Simulation summary

1. the transition state of the gas-phase ligand exchange GeCl(CH3)3 + Al(CH3)3 → Ge(CH3)4 + Al(CH3)2Cl, singlet path: ωB97X-D3(BJ) magnitude of the imaginary frequency 216 cm-1, total Hirshfeld charge on the first reactant's atoms 0.17 e
2. clean a-InGaZnO$_4$ surface, etch step COF2(g) → COF (on 1 Ga and 1 O) + F (on 2 Zn), with the surface's O-Ga and In-O formed (COF2 breaking its C-F bond), supercell cross-section 1.16 nm²: r2SCAN+rVV10 (remark: one patch of a glass that a learned potential made) highest occupied level of the slab (before the step, relative to vacuum) -7.24 eV, lowest unoccupied level of the slab (before the step, relative to vacuum) -5.32 eV, change in the cell's outward dipole (with the products adsorbed, from the surface before the step) -0.06 e Å
3. zinc telluride (ZnTe) [F$\bar{4}$3m, #216], H$_{i}$ center, charge -1, C2v symmetry, local vibrational mode: the 2nd highest of 4: RPBE at r2SCAN's lattice harmonic wavenumber (64-site cell, one k-point) 1003 cm-1
4. amorphous Zr$_2$Al$_2$O$_7$ with one added Ir atom, in charge state -1, E$_F$ = (E$_{VBM}$ + E$_{CBM}$)/2, averaged over the most favourable site per cell: r2SCAN+rVV10 on r2SCAN geometries (remark: not checked against measurements; a learned potential made the glass) solution energy (against bulk Ir) 4.37 eV, solution energy (against a free Ir atom) -3.21 eV
5. organosilicate glass (SiCOH) with one methyl group to three Si (modelled as Si30C10O55H30), reaction Si-O + H2S → Si-SH + H-O of one molecule with one Si-O bond, at one 1.62 Å bond picked for a low transition state, with the attacked Si bonded to 4 O, and the leaving O to 2 Si at an angle of 122° to the bond: r2SCAN+rVV10 (remark: this method missed its lab check on reaction energies; the glass is a bond-switching model) reaction energy (from the free gas and the empty glass, negative if favourable) 0.47 eV
6. Si$_3$N$_4$/Si(001), Si atom (bonded to 3 N at 1.64 to 1.69 Å; 2.8 Å from the defect's centre; 3.6 Å into the amorphous Si3N4 from the interface) at an N vacancy (charge +1; 3.2 Å into the amorphous Si3N4 from the interface) in a stack: HSE06 (remark: one small model of the interface) intrinsic-atomic-orbital (IAO) charge of Si (ground state) 1.53 e
7. niobium nitride (NbN) [P$\bar{6}$m2, #187], Os$_{i}$ center: r²SCAN Bader charge of Os -0.40 e, magnetic moment of Os 0 μB, relaxation volume 25.3 Å³, shortest Os-N distance 1.90 Å, shortest Os-Nb distance 2.32 Å
8. AlH(CH$_3$)$_2$* dissociation to Al(CH$_3$)$_2$* + H* on the (110) face of Al-terminated Al$_3$Ta carrying 8.6 CH$_3$O per nm², cell cross-section 1.4 nm^2: RPBE//rev-vdW-DF2 (remark: the layer has a lower arrangement that the search missed; the surface itself rearranges; the layer rearranges into a higher form than its reference, and a lower one may exist; the barrier may be too low, as DFT didn't follow the whole path; any barrier to entering the layer is left out) energy of the transition state relative to the gas-phase reactant 1.24 eV
9. 2H-WS$_2$ (P63/mmc) substitutionally doped with nitrogen to 3.7×10²⁰ cm⁻³ (1% of the sulfur sites), layered bulk, periodic dopants (q = 0), undoped r2SCAN+rVV10 cell, w/o SOC: LAK on r2SCAN+rVV10 geometries (remark: the same calculation in HSE06 missed its lab check) optical effective mass along c (undoped host with as many holes in rigid bands) 0.753 m_e, optical effective mass perpendicular to c (undoped host with as many holes in rigid bands) 0.665 m_e
10. a Ga dangling bond (backed by three As) near the interface of Al2O3 on In0.5Ga0.5As(110), 1.2 Å into the In0.5Ga0.5As from interface 1, the upper (110) face of In0.5Ga0.5As against Al2O3, total charge 0, reaction: Ga• + H2O → Ga-OH + H: RPBE (remark: one path at one site in one model; the released atom ends up bonded, not free; a carrier stays in the bands, so the reacting atoms have another charge; not checked against measurements) forward barrier 0.29 eV, reverse barrier 0.91 eV, reaction energy (final less initial state) -0.62 eV
11. a Si dangling bond (backed by two Si and one O) near the interface of Al2O3 on Si(001), 0.6 Å into the Si from interface 2, the lower (001) face of Si against Al2O3, total charge 0, reaction: Si-F + H2O → Si-OH + HF: r2SCAN+rVV10 (remark: one path at one site in one model; an end point may not be fully relaxed; the path dips below its end; not checked against measurements) energy of the final state relative to the neutral passivated site alone and H2O in the gas 0.17 eV
12. a Si dangling bond (backed by three C) with P in place of the Si near the interface of nitrided SiO2 on the polar faces of 4H-SiC, 0.7 Å into the 4H-SiC from interface 1, the Si face, (0001), of 4H-SiC against nitrided SiO2: HSE06 (remark: one site in one model) net spin moment (charge state +2) 0.00 μB, length of the P atom's shortest bond, to C (charge state +2) 1.735 Å, intrinsic atomic orbital (IAO) charge of the P atom (charge state +2) 1.28 e
13. monoclinic ZrO$_2$, C$_{O}$–Sr$_{Zr}$ center, net charge -2, at the O lattice position having 4 Zr atoms 2.15 to 2.27 Å away: r²SCAN (remark: such values missed their lab check) initial-state O 1s binding-energy shift from the perfect crystal (one atom 3.3 Å from the defect's centre, the 3rd highest in value of 3 sorts there) -0.94 eV, initial-state O 1s binding-energy shift from the perfect crystal (one atom 3.3 Å from the defect's centre, the 2nd highest in value of 3 sorts there) -0.43 eV, initial-state O 1s binding-energy shift from the perfect crystal (one atom 3.3 Å from the defect's centre, the highest in value of 3 sorts there) -0.30 eV, initial-state O 1s binding-energy shift from the perfect crystal (one atom 3.5 Å from the defect's centre) -0.53 eV, initial-state O 1s binding-energy shift from the perfect crystal (one atom 3.7 Å from the defect's centre) -0.72 eV
14. reaction Cu(acac)* → Cu(CH3C(O)CHC(CH2)O)* + H* on Al/Cu-terminated θ-CuAl2(101), acac: acetylacetonate: optB88-vdW//rev-vdW-DF2 (remark: the same calculation in rev-vdW-DF2 missed its lab check) activation barrier from the adsorbed reactant 1.16 eV
15. hydrogenated a-SiCN containing 21 atom % H (Si$_{46}$N$_{32}$C$_{26}$H$_{28}$ supercell), reaction Si-N + H2 → Si-H + H-N of one molecule with one Si-N bond, at one 1.84 Å bond picked for a low product, with the attacked Si bonded to 1 N and 3 C, and the leaving N to 3 Si at angles of 84° and 132° to the bond: r2SCAN+rVV10 (remark: not checked against measurements; the glass is a bond-switching model; this glass's gap and easiest reactions may be those of defects) energy of the molecule beside the bond before it reacts (relative to the free gas and the empty glass) -0.08 eV
16. monoclinic HfO$_2$ [P2$_1$/c, #14], Sr$_{Hf}$–Vac$_{O}$ center, O site with 3 Hf ligands, mean bond length 2.08 Å, net spin moment 0 μB when the charge is +2 and 1 μB when it is +1, metastable geometry at charge +2: DD-r2SCAN (remark: may be a broken-symmetry spin state; one charge is never the lowest (negative U); the host also self-traps holes; such values missed their lab check) vertical photoionization energy (hole release from charge +2) 2.30 eV
17. AlN(10-10), with one NH2 on each top Al and one H on each top N, reaction N-AlEt2* + NH2 → N-AlEt(NH2)* + Et (ligand's substitution by a radical; following N-H* + AlEt3 → N-AlEt2* + C2H6; the grafted Al is bonded to one N and one NH2 of the surface), 0.93 nm² cell: r2SCAN+rVV10 (remark: not checked against measurements) reaction energy (from the separated reactants to the separated products) -1.62 eV
18. single Cl adatom on the Ag(100) surface: PBEsol (remark: not checked against measurements) adsorption energy from the free atom (negative if bound) -3.388 eV
19. gaseous WO(OMe), name: methoxooxotungsten: binary-encounter-Bethe (BEB) theory on G0W0 levels//ωB97X-D3(BJ) (remark: not checked against measurements) total electron-impact ionization cross section at 70 eV 11.9 Å², total electron-impact ionization cross section at 100 eV 11.7 Å², total electron-impact ionization cross section at 200 eV 9.60 Å², total electron-impact ionization cross section at 500 eV 5.79 Å², total electron-impact ionization cross section at 1000 eV 3.55 Å²
20. gaseous CoEt(CO)4, name: tetracarbonyl(ethyl)cobalt: binary-encounter-Bethe (BEB) theory on Hartree-Fock orbitals with an ωB97M-V threshold (remark: not checked against measurements; its ionization threshold is unsure) total electron-impact ionization cross section at 10 eV 0.204 Å², total electron-impact ionization cross section at 12 eV 0.640 Å², total electron-impact ionization cross section at 15 eV 1.54 Å², total electron-impact ionization cross section at 20 eV 3.94 Å², total electron-impact ionization cross section at 30 eV 9.43 Å², total electron-impact ionization cross section at 50 eV 15.2 Å²
21. Si$_{0.5}$Ge$_{0.5}$(100)-(2×1) with the dangling bond of every dimer atom saturated by one Cl, C atom (in CH3; bonded to 3 H, and to Ge of the surface) of reacted GaMe3 (split into C2H6ClGa (with Cl from the slab, on Cl) and CH3 (on Ge)), 0.82 nm⁻² coverage: PBEsol ΔSCF on r2SCAN+rVV10 geometries (remark: not checked against measurements; one random arrangement of the alloy; other products may be lower) core-level C 1s binding-energy shift (relative to C bonded to 3 H and Ga in gaseous GaMe3) -0.31 eV
22. diamond-cubic Ge, C$_{Ge}$–Vac$_{Ge}$ center, expt. lattice, Q = -3, spin state S = 1/2, point symmetry ≈ Cs: DD-PBE0 on HSE06 geometries net spin on all the C atoms 0.44 electrons, net spin on all the Ge atoms 0.56 electrons
23. O interstitial at the a-SiO$_2$/a-InGaZnO$_4$ interface, structural model 2, 1.9 Å deep in the amorphous SiO$_2$ measured from interface #2, number of bonds: 1 to O for charge +1 e, 1 to In and 1 to Si for charge -2 e: TASK (remark: one site in one model; shallow levels aren't counted; includes a wider rearrangement of the stack; the defect moves or rebonds away from this site) stable charge with the Fermi level at the VBM of amorphous InGaZnO4 1 e, stable charge with the Fermi level at the CBM of amorphous InGaZnO4 -2 e
24. α-cristobalite SiO2(101) with 4.9 single silanols per nm², band of the Hf-O stretch of O bonded to Hf and Si (mixed with the Si-O stretch of O bonded to Hf and Si; one mode per cell) at the reacting site after the step Hf-O-H* + SiH3(NiPr2) → Hf-O-SiH3* + HNiPr2 (earlier: HfCl4 binds at O-H and loses Cl as HCl, then H2O replaces the grafted group's Cl with OH, releasing HCl (three times)), 1.6 nm² cell: r2SCAN+rVV10 (remark: such values missed their lab check in r2SCAN+rVV10; the product may have lower forms; less sure, as it couples to atoms that were held) harmonic wavenumber 391 cm-1, harmonic wavenumber with D in place of H 372 cm-1
25. antipolar orthorhombic (Pbca) HfO2 with N on 1.56% of the anion sites and H on 1.56% of the anion sites, unstrained Hf$_{32}$O$_{62}$NH supercell: r2SCAN+rVV10 effective coordination number of Hf 6.9, mean bond length of Hf 2.134 Å, effective coordination number of O 3.5, mean bond length of O 2.132 Å, effective coordination number of N 4.0, mean bond length of N 2.122 Å
26. reaction AlH3(N(CH3)3)* → AlH2(N(CH3)3)* + H* on Mo(110) precovered with 2.3 (Cp) per nm², cell cross-section 1.75 nm^2: optB88-vdW//rev-vdW-DF2 (remark: the same calculation in rev-vdW-DF2 missed its lab check on clean surfaces' barriers; it may split as it lands) activation barrier from the adsorbed reactant 0.15 eV
27. dissociative electron attachment to gas-phase TeCl(NiPr$_2$) yielding Te(NiPr$_2$)⁻ + Cl: ωB97M-V//ωB97X-D3(BJ) (remark: not checked against measurements) thermochemical threshold energy at 0 K 1.22 eV
28. O interstitial defect in the vicinity of the orthorhombic HfO$_2$(100)/a-SiO$_2$ interface, 0.5 Å into amorphous SiO$_2$ from interface 1, bonded to 1 Hf + 1 O at charge +1 and to 1 Hf + 1 Si at charge -2: HSE06 (remark: one site in one model; a metastable level; this method missed its lab check) transition level above valence band of orthorhombic HfO2 (+1/0) 2.09 eV, transition level below conduction band of orthorhombic HfO2 (+1/0) 3.95 eV, transition level above valence band of amorphous SiO2 (+1/0) 2.64 eV, transition level below conduction band of amorphous SiO2 (+1/0) 4.83 eV, transition level above valence band of orthorhombic HfO2 (0/-1) 2.47 eV, transition level below conduction band of orthorhombic HfO2 (0/-1) 3.56 eV
29. polar orthorhombic (Pca21) HfO2 with Sc on 6.25% of the cation sites and compensating vacancies on 1.56% of the O sites, clamped to the polar phase's (111) plane at +2% biaxial strain, in its own lowest orientation, one quasi-random Hf30Sc2O63 cell: r²SCAN (remark: not checked against measurements) energy relative to the polar Pca21 film 0.0 meV per formula unit
30. diamond cubic Si, N$_{Si}$–Se$_{Si}$ center, M$_{tot}$ = 0 μ_B at q = +1, M$_{tot}$ = 1 μ_B at q = 0: DD-r2SCAN (remark: depends on the cell's size; such values missed their lab check) relaxation energy (charge +1, from the geometry of charge 0) 0.02 eV, Huang Rhys factor (charge +1, from the geometry of charge 0) 0.89, effective phonon energy (charge +1, along the +1/0 configuration coordinate) 25 meV, relaxation energy (charge 0, from the geometry of charge +1) 0.02 eV, Huang Rhys factor (charge 0, from the geometry of charge +1) 0.84, effective phonon energy (charge 0, along the +1/0 configuration coordinate) 24 meV
31. a-InZnO (In:Zn = 1:1), O atom (bonded to 1 In and 3 Zn; 3.43 Å from the defect) (the lower in coupling of 2 such) at an O vacancy holding one H (charge -1; as H on metal; the missing O was bonded to 1 In and 2 Zn; nearest metals Zn at 1.7 Å, In at 1.9 Å, Zn at 2.0 Å, Zn at 3.1 Å and Zn at 3.4 Å): HSE06 on r2SCAN geometries (remark: such values missed their lab check; a learned potential made the glass; it may ionize in a larger cell; metals trap two of the electrons, and in HSE06 such forms are almost never as stable as charge +1) quadrupole coupling C_Q of ¹⁷O -2.06 MHz
32. reaction CO* → C* + O* on Ru/Si-terminated CsCl-type RuSi(110) precovered with 6.2 CO per nm², cell cross-section 0.97 nm^2: harmonic transition-state theory on rev-vdW-DF2 (remark: this method missed its lab check on clean surfaces' barriers; the surface itself rearranges) log10 of the forward rate constant in s⁻¹ (200 °C) -12.2, log10 of the forward rate constant in s⁻¹ (300 °C) -7.9, log10 of the forward rate constant in s⁻¹ (400 °C) -4.9, log10 of the backward rate constant in s⁻¹ (300 °C, per site at unit coverages) -3.6, log10 of the reaction probability per collision from the gas (300 °C, if the layer doesn't block it) -12.3